Simulation summary

crystal, system, theory, remark, result
amorphous SiO2 with a surface OH density of 4.1 nm⁻², "gain peak (mostly the O-H stretch of weakly hydrogen-bonded OH bonded to Hf and Si) in the infrared difference spectrum (after less before, reacting groups only, field normal to the surface, 20 cm-1 line width) of the step O-H* + O-Hf(OH)3* → (O)2Hf(OH)2* + H2O (earlier: HfCl4 binds at O-H and loses Cl as HCl, then H2O replaces the grafted group's Cl with OH, releasing HCl (three times)), 1.5 nm² cell", r²SCAN+rVV10, "not checked against measurements; one small patch, and a learned potential made the glass; the product may have lower forms", infrared intensity per cell of a single line as high as the gain peak 6.2 km/mol
a-InGaZnO4 (cooling rate 3 K/ps), hydroxyl's H at an O vacancy holding two H (charge +2), HSE06 on r²SCAN geometries, "such values missed their lab check, which had only other elements; a learned potential made the glass; some sites include a lasting rearrangement of the glass", "mean magnitude of the ²H quadrupolar coupling constant C_Q over 8 sites 0.239 MHz; smallest absolute ²H quadrupole coupling constant C_Q among 8 sites 0.147 MHz; ²H nuclear quadrupole coupling constant C_Q (absolute value, maximum over 8 sites) 0.296 MHz; 1σ variation over 8 sites in the unsigned ²H NMR quadrupolar coupling C_Q 0.048 MHz"
the reaction H2O2* → 2 OH* on Mo(110) precovered with 4.5 N(CH3)2 per nm², 1.12 nm² cell, harmonic transition-state theory on RPBE//rev-vdW-DF2, "the layer rearranges into a higher form than its reference, and a lower one may exist; only an estimate, as no saddle converged", "log10 k_b (s⁻¹ per site, unit coverages) at 300 °C -24.8"
trivalent silicon defect bonded to three oxygen atoms near the SiO2/Si(001) interface in model 4, "3.3 Å into the amorphous SiO2 from interface 1, total charge +1, reaction: Si-H + H on an anion → bare Si + H2", r²SCAN, one path at one site in one model; the same calculation in HSE06 missed its lab check, "E_rel of the initial state (ref. neutral DB alone, H2(g) and one hole at the Si VB edge) -1.05 eV; energy of the activated complex (ref. neutral DB alone, H2(g) and one hole at the Si VB edge) -0.14 eV; FS energy vs. bare neutral DB, H2(g) and a hole at the Si VB edge -0.31 eV"